When tetragonal O9P2Sr4Ti5 [P4/mbm] (wavelength: 555, thickness: 200) is calculated with r2SCAN, from the optical spectrum, the intraband plasma frequency is 2.39 eV. We ran r2SCAN on tetragonal Pd5RbTe2Tl [P4/mmm] and found that its formation enthalpy is -0.51 eV per atom. When monoclinic Al2Li2S6Si [Cc] is calculated with r2SCAN, the crystallographic density D_x is 2.08 g/cc, the E_hull (compound itself excluded from the hull) is 22 meV/atom and the cohesive energy of the solid is 4.23 eV per atom. We ran perturbation theory for the dielectric response (r2SCAN) on orthorhombic CdI2Li2Te [Imm2] and found that its clamped-ion dielectric constant ε_∞ for polaron modeling is 4.16. We ran PBEsol on NaSrAu2P2 [P-3m1] and found that its crystallographic density D_x is 7.26 g/cc and its DOS at the Fermi level is 0.17 per eV per atom. When monoclinic Be4S5Zn [P21] is calculated with derived from HSE06 and from r2SCAN's bands fitted to HSE06's (with spin-orbit coupling), the calculated E_gap with SO coupling is 4.77 eV. When cubic CaMgPd2 [Fm-3m] is calculated with r2SCAN, the atomic volume is 18.6 Å^3/atom. We ran r2SCAN, for the best-conducting or the mean polarisation on tetragonal Ga4Ge2Pt3 [I4/mmm] and found that its lowest plasmon energy (best-conducting or mean polarization) is 15.93 eV. When Li6NiZn2Si3 [Imm2] is calculated with r2SCAN, the integrated solar absorptance A_sol of an optically flat surface is 48 %, the localised surface plasmon Q factor (−ε_1/ε_2) for 555 nm light is 0.00, the reflectance at 555 nm is 45 %, the luminous transmittance in daylight (10 nm film) is 28 %, the reflectance contrast between polarisations at 555 nm is 7 points and the plasma frequency anisotropy ω_p,mid/ω_p,max along the principal axes is 0.99. When calcium-intercalated graphite (C6Ca) is calculated with r2SCAN, the atomic volume is 10.3 Å^3/atom. We ran r2SCAN on orthorhombic B2MoRu2 [Cmmm] and found that its crystallographic density D_x is 9.76 g/cc, its E_hull (compound itself excluded from the hull) is 217 meV/atom, its cohesive energy of the solid is 6.26 eV per atom and its DOS at the Fermi level is 0.45 per eV per atom. When orthorhombic B12MgSi2 [Pnma] is calculated with an optimally tuned hybrid (PBE-based), the calculated smallest vertical gap minus fundamental gap at the optimally tuned hybrid level is 0.09 eV, the tuned short-range Fock exchange fraction α is 24.4 % and the spread of the Wannier function used for tuning is 1.99 Å². We ran r2SCAN on monoclinic Ga2GeO6Sr [C2/m] and found that its crystallographic density D_x is 5.06 g/cc, its E_hull (compound itself excluded from the hull) is 47 meV/atom and its cohesive energy of the solid is 5.10 eV per atom. When hexagonal Na2S [P63/mmc] is calculated with an independent-particle absorption spectrum (r2SCAN+rVV10, shifted to HSE06's gap), the birefringence (λ = 589 nm) is 0.009, the real refractive index (589 nm) is 2.04 and the calculated energy of the absorption threshold above the fundamental gap is 0.12 eV. When hexagonal FeSn2Zr6 [P-62m] is calculated with r2SCAN, the atomic volume is 21.6 Å^3/atom. When monoclinic AcAgPo2 [P21/c] (temperature: 300) is calculated with Boltzmann equation in PET-MAD, on a structure that the potential relaxed and DFT didn't, the fractional contribution of the wave-like channel to κ_ph at room temperature from the BTE using a machine-learning potential (MLP) is 24 %, the MLIP-BTE ratio of four-phonon to total scattering for heat-conducting modes at room temperature is 13 %, the phonon MFP at 50% of cumulative κ_L at room temperature from the Boltzmann transport equation with an MLIP is 12.8 nm, the lattice thermal conductivity along the a axis at room temperature from the Boltzmann transport equation with a machine learning interatomic potential is 0.46 W m⁻¹ K⁻¹, the lattice thermal conductivity along the b axis at room temperature from the Boltzmann transport equation with a machine-learning potential is 0.70 W m⁻¹ K⁻¹ and the lattice thermal conductivity κ_L in the c direction at room temperature from the phonon BTE with a machine learning interatomic potential is 0.52 W m⁻¹ K⁻¹.